Simulation summary

1. Si(111) with top-site H termination (one H per top Si atom) and 5.2 Cl per nm² substituted for H, removal of one surface atom as SiCl(g), 1.15 nm² surface cell: RPBE//r2SCAN+rVV10 (remark: not checked against measurements; an upper bound) ΔE$_{rem}$ (minimum over sites found, any ligands supplied by the surface) 5.03 eV